Simulation summary

formula & space group & case & functional & remark & result & experimental value \\
\hline
CuGePSe & R3m & - & DFT (r2SCAN) & - & density ρ 5.02 g/cm^3; decomposition energy ΔE$_d$ (compound minus competing phases) 23 meV/atom; cohesive energy of the solid 3.62 eV per atom; DOS(E$_F$) 0.12 per eV per atom & - \\
BaGaAlO$_4$ & C2, monoclinic & - & G0W0 with spin-orbit coupling & - & calculated band gap E$_g$ 6.41 eV & - \\
BaLa$_2$Ru & R$\bar{3}$m, rhombohedral & - & DFT (r2SCAN) & - & density ρ 5.38 g/cm^3; decomposition energy ΔE$_d$ (compound minus competing phases) 85 meV/atom; cohesive energy of the solid 4.20 eV per atom; DOS(E$_F$) 0.56 per eV per atom & - \\
Ba2BiInS5 & Cmc21 & (010) surface & r2SCAN+rVV10 & - & valence band maximum below the vacuum level 5.79 eV & - \\
wurtz-stannite Cu$_2$CdSiS$_4$ & - & - & hybrid DFT (HSE06) & without LO-TO splitting & highest-frequency Γ mode without LO–TO splitting 531 cm⁻¹ & - \\
Sc$_2$CuAl$_3$ & R$\bar{3}$m, rhombohedral & - & DFT (r2SCAN) & - & λ$_{ep}$⟨(ħω)²⟩ in r²SCAN, including any correction for spin–orbit coupling 205 meV²; r2SCAN logarithmically averaged phonon energy ħω_log, with the spin-orbit coupling correction if any 23.1 meV & - \\
VAu$_4$ & I4/m, tetragonal & - & DFT (r2SCAN) & - & K$_0$ 147 GPa & - \\
Mg2Ni5B4 & C2/m & - & DFT (r2SCAN) & - & enthalpy of formation -0.16 eV per atom & - \\
Nb$_5$W$_3$ & R$\bar{3}$m, rhombohedral & - & DFT (r2SCAN) & - & enthalpy of formation -0.03 eV per atom & - \\
kawazulite (Bi$_2$Te$_2$Se) & - & - & DFT (r2SCAN) & without spin-orbit coupling & calculated band gap E$_g$ 0.76 eV & band gap 0.3 eV (n-type) \\
Ca$_2$VN$_3$ & C2/c, monoclinic & - & DD-RSH-CAM & - & calculated bandgap difference (lowest direct − fundamental, DD-RSH-CAM) 0.08 eV & - \\
Ca$_2$Al$_2$O$_5$ & Ima2, orthorhombic & - & DFT (r2SCAN) & - & mean sound velocity (Debye average) 5.47 km/s; max. P-wave velocity V$_P$ over all directions 9.37 km/s; minimum acoustic velocity v$_{min}$ over all propagation directions 4.03 km/s; polycrystalline acoustic impedance 30.7 MRayl; minimum lattice thermal conductivity at room temperature (Cahill model) 1.48 W/m·K & - \\
Zr3Mn2Ga6 & Pmmn & - & DFT (r2SCAN) & - & total magnetic moment per atom 0.00 Bohr magnetons per atom & - \\
SeF$_4$ & P2$_1$2$_1$2$_1$, orthorhombic & - & HSE06+D3 & - & calculated lowest direct bandgap 6.23 eV; density ρ 3.16 g/cm^3; decomposition energy ΔE$_d$ (compound minus competing phases) -143 meV/atom & - \\
ordered ScSe$_{0.2}$S$_{0.8}$ & R$\bar{3}$m, rhombohedral & - & DFT (r2SCAN) & - & modulus of rigidity 56 GPa; modulus of elasticity 142 GPa & - \\
Na$_3$V$_3$O$_8$ & C2/c, monoclinic & - & r2SCAN+U & - & largest atomic magnetic moment 1.46 μ_B; magnetic polarization J 0.00 T; energy by which FM order is favored over the best competing order -2 meV per magnetic atom & - \\